Calculations on ReSeS [P-1] with r2SCAN+rVV10 yield a CB effective mass m_n* within the layers of 0.57 m_e, a m*_DOS (electrons) of 1.6 m_e, an effective density of states for electrons at T = 300 K of 5.2e+19 per cm³, an energy difference between the first and second conduction bands of 0.54 eV, a hole effective mass m_h* of 1.2 m_e and an effective hole mass in the layer plane of 1.1 m_e.
Calculations on IrCu7Zn3 [Cm] with r2SCAN yield a Cu–Zn nearest-neighbor distance of 2.41 Å, a closest Cu–Cu contact distance of 2.43 Å and an Ir–Zn nearest-neighbor distance of 2.55 Å.
With r2SCAN, we obtain for V4AlC2S [P-6m2] an EFG tensor eigenvalue V_zz for Al of -3.86 ×10²¹ V/m², an asymmetry parameter of the electric field gradient at Al of 0.00, a magnitude of the Al quadrupole coupling constant of 13.7 MHz, a highest pure quadrupole resonance frequency of aluminum of 4.10 MHz, an EFG tensor eigenvalue V_zz for C of 0.36 ×10²¹ V/m² and an asymmetry parameter of the electric field gradient at C of 0.00.
With r2SCAN, we obtain for GdPd2Ge [Pnma] a formation enthalpy of -0.90 eV/atom.
With r2SCAN, we obtain for CaYCo4 [F-43m] a reflectivity at 450 nm of 55 %, a reflectivity at 550 nm of 59 %, a reflectivity at 633 nm of 65 % and a reflectivity at 650 nm of 65 %.
Calculations on Na2CrMoO4 [P2/m] with r2SCAN+U yield a convex hull distance ΔE_hull of 13 meV per atom and a ρ of 4.89 g/cc.
With r2SCAN, we obtain for Sc2Ru [I4/mmm] a G-modulus of 49.6 GPa, an E of 125 GPa, a Poisson's ratio of 0.26, a ρ of 5.33 g/cc, a bulk modulus of 80.1 GPa and an elastic anisotropy index Aᵁ of 1.1.
With r2SCAN, we obtain for TiNbVAl [F-43m] a reflectivity at 450 nm of 54 %, a reflectivity at 550 nm of 54 %, a reflectivity at 633 nm of 58 % and a reflectivity at 650 nm of 58 %.
Calculations on Hf3TiRu2 [P4/mmm] with r2SCAN yield a volume dependence of the magnetic moment, ∂ln m/∂ln V of 0.41 and a bulk modulus of 152 GPa.
With r2SCAN, we obtain for Cr2CoNi [Pmmm] a net magnetization of 0.00 Bohr magnetons per atom.
Calculations on C11H15NO2 [P21] with r2SCAN+rVV10 shifted to the HSE06 gap yield a RI at 589 nm (44° from the c axis) of 1.66, a real part of the refractive index for E ∥ b at 589 nm of 1.71 and a refractive index at 589 nm for light polarized at 37° to a of 1.79.
With r2SCAN+rVV10, we obtain for RbNa2LiI4 [Cmcm] a magnitude of the Na quadrupole coupling constant of 0.483 MHz, a highest pure quadrupole resonance frequency of sodium of 0.244 MHz, an EFG tensor eigenvalue V_zz for Li of -0.016 ×10²¹ V/m², an asymmetry parameter of the electric field gradient at Li of 0.21, a magnitude of the Li quadrupole coupling constant of 0.016 MHz and a highest pure quadrupole resonance frequency of lithium of 0.008 MHz.
With r2SCAN, we obtain for SrLa4Pd4 [I4/m] a Sr 4d partial density of states at the Fermi level per eV per Sr atom of 0.43, a La 5d partial density of states at the Fermi level per eV per La atom of 0.79, a La 4f partial density of states at the Fermi level per eV per La atom of 0.093 and a Pd 4d partial density of states at the Fermi level per eV per Pd atom of 0.053.
With r2SCAN, we obtain for Y4Ni2InSn4 [C2/m] a Ni–Sn nearest-neighbor distance of 2.50 Å, an In–Sn nearest-neighbor distance of 2.99 Å and an Y–Ni nearest-neighbor distance of 2.99 Å.
With r2SCAN+U, we obtain for Tl2Np3TeO12 [P-1] a total m_s (with SOC) of 2.80 μB per formula unit.
With r2SCAN+U, we obtain for Sr3FeTa2O9 [C2/m] a net magnetization of 0.00 Bohr magnetons per atom.
Calculations on Sr2Pd4ZnGa3 [P-4m2] with r2SCAN yield a V/N of 19.9 A^3/atom.
Calculations on PrAsTe [Pnma] with r2SCAN+rVV10 yield a m_e*[010] of 0.19 m_e, an electron effective mass along the a axis of 0.20 m_e and a m_e* along c of 0.20 m_e.
With r2SCAN, we obtain for Y2CuPdO6 [P21/c] (remark: elastically unstable) a ρ of 6.51 g/cc.
With r2SCAN, we obtain for Fe2TaSn [Fm-3m] a Sn 5p PDOS per atom integrated over occupied states of 3.1 and an E_F-referenced center of mass of the occupied Sn 5p partial DOS of -4.47 eV.
With r2SCAN+U, we obtain for FeAs2O6 [C2/m] an O 2p PDOS per atom integrated over occupied states of 4.9 and a centroid of the occupied O 2p PDOS (E_VBM = 0) of -4.48 eV.
Calculations on Sn [I41/amd] with r2SCAN yield a closest Sn–Sn contact distance of 3.11 Å.
Calculations on CeSe2S [P21/m] with r2SCAN+rVV10 yield an effective hole mass parallel to b of 2.3 m_e, a m_h at 4° to [100] of 2.5 m_e and a hole eff. mass (4° from ab-plane normal) of 8.6 m_e.
Calculations on TlInF4 [C2/c] with r2SCAN yield an average Bader volume per Tl atom of 28.7 Å³, an average Bader volume per In atom of 11.2 Å³ and an average Bader volume per F atom of 15.2 Å³.